Simulation summary

crystal  system  theory  remark  attacked-As Bader charge [e]  net Bader charge on the departing As [e]  QTAIM charge of the molecule's attacking H atom [e]  q_Bader(transferred H) [e]
a-As2Se3  reaction As-As + H2 → As-H + H-As of one molecule with one As-As bond, at one 2.51 Å bond picked for a low transition state and as typical, with the attacked As bonded to 1 Se and 2 As, and the leaving As to 2 Se and 1 As at angles of 89° and 107° to the bond, in the product  r²SCAN+rVV10  a learned potential made the glass  0.43  0.60  -0.22  -0.22